DFT results

We ran DFT-r2SCAN on Cl segregated to the coincidence interface between Mo(001) and TiN(001) (ground-state solute site, one solute per 0.79 nm² of interface, lattice-matched at 8:9 surface cells with a 45° twist, TiN strained by -0.7% and -0.7%) (remark: an idealized interface, with no sites tried inside the TiN) and found that its nearest Ti neighbor distance of the Cl solute is 2.49 Å, its nearest Mo neighbor distance of the Cl solute is 2.56 Å, its nearest N neighbor distance of the Cl solute is 2.93 Å, its Bader charge on the Cl solute atom is -0.78 e and its chlorine solute atomic volume from Voronoi analysis is 17.2 Å3.
When Cl substituting for Co at the coincidence interface of Si-terminated CoSi2(111) with Ti(0001) (most favourable solute site, one atom per 0.86 nm² of interface, 7:12 surface-cell matching, twisted by 10.9°, Ti lattice strained -2.2% and -2.2%) is calculated with DFT-r2SCAN (remark: an idealized interface, with no sites tried inside the Ti; the partner has distorted; a lower, rearranged form isn't counted; the host has moments that may be an artifact; the interface was relaxed in a higher electronic state), the nearest Ti neighbor distance of the Cl solute is 2.31 Å, the nearest Si neighbor distance of the Cl solute is 2.65 Å, the Bader charge on the Cl solute atom is -0.89 e, the on-site moment of the Cl solute by Hirshfeld population analysis is 0.00 μ_B and the chlorine solute atomic volume from Voronoi analysis is 15.2 Å3.
We ran DFT-r2SCAN on Cl substituting for Si at the tetragonal MoSi2(110)/Ti-terminated TiN(111) coincidence interface (ground-state solute site, one solute per 0.71 nm² of interface, lattice-matched at 4:9 surface cells with a 0.1° twist, TiN strained by 0.9% and 0.6%) (remark: an idealized interface, with no sites tried inside the TiN) and found that its nearest Ti neighbor distance of the Cl solute is 2.29 Å, its nearest Mo neighbor distance of the Cl solute is 2.49 Å, its nearest Si neighbor distance of the Cl solute is 2.67 Å, its Bader charge on the Cl solute atom is -0.81 e, its on-site moment of the Cl solute by Hirshfeld population analysis is 0.00 μ_B and its chlorine solute atomic volume from Voronoi analysis is 14.4 Å3.
We ran DFT-r2SCAN on Cl substituting for Al at the coincidence interface of Al3Sc(111) with Ti-terminated TiN(111) (most stable site, one solute atom per 0.87 nm², matched at 1:4 surface cells, rotated by 0°, TiN strained by -3.4% and -3.4%) (remark: an idealized interface, with no sites tried inside the TiN) and found that its nearest Ti neighbor distance of the Cl solute is 2.43 Å, its nearest Sc neighbor distance of the Cl solute is 2.89 Å, its nearest Al neighbor distance of the Cl solute is 3.05 Å, its Bader charge on the Cl solute atom is -1.03 e, its on-site moment of the Cl solute by Hirshfeld population analysis is 0.00 μ_B and its chlorine solute atomic volume from Voronoi analysis is 17.4 Å3.